{"compound": "Rh4NiZnIn2 intermetallic", "space_group": "P4/mmm, no. 123", "system": "neutral Rh vacancy (VRh), 32-atom cell, from the pure elements", "method": "MACE-MPA-0 (machine-learned potential)", "formation enthalpy [eV]": 0.7}
{"compound": "CsRbHgSn", "space_group": "Amm2", "system": "neutral Sn vacancy (6-fold site), 32-atom cell, from the pure elements", "method": "optB88-vdW", "remark": "doubtful: it includes the strain energy of another functional's geometry", "formation enthalpy [eV]": 2.1}
{"compound": "TiCrN (titanium chromium nitride)", "space_group": "P4/nmm, no. 129", "system": "neutral Ti-on-Cr antisite defect (TiCr), 24-atom cell, from the pure elements", "method": "r2SCAN", "formation enthalpy [eV]": -0.3}
{"compound": "Bi (elemental bismuth)", "space_group": "P6_3/mmc, no. 194", "system": "neutral single vacancy (VBi), 32-atom cell, from the pure elements", "method": "PBEsol+D3", "remark": "doubtful: it includes the strain energy of another functional's geometry", "formation enthalpy [eV]": 1.8, "experimental value": "Bi (rhombohedral, R-3m): vacancy formation energy 0.35 eV"}
{"compound": "Si11C", "space_group": "Pmm2, no. 25", "system": "neutral Si vacancy (VSi) (site 7 of 7), 48-atom cell, Si-rich", "method": "MACE-MPA-0 (machine-learned potential)", "formation enthalpy [eV]": 1.2}
{"compound": "La2Pd4GaAl3", "space_group": "C222", "system": "neutral Al vacancy (4-fold site), 30-atom cell, from the pure elements", "method": "PBEsol", "formation enthalpy [eV]": 1.9}
{"compound": "Ba3CoTa2O9 (barium cobalt tantalate)", "space_group": "P-3m1, no. 164", "system": "neutral Ba vacancy (VBa) (site 1 of 2), 30-atom cell, from the pure elements", "method": "HSE06", "remark": "doubtful: it includes the strain energy of another functional's geometry", "formation enthalpy [eV]": 7.7}
{"compound": "KNaTiF6 (potassium sodium titanium fluoride)", "space_group": "P312, no. 149", "system": "neutral native Ti interstitial (Ti_{i}), 27-atom cell, from the pure elements", "method": "SevenNet-l3i5 (machine-learned potential)", "formation enthalpy [eV]": 0.6}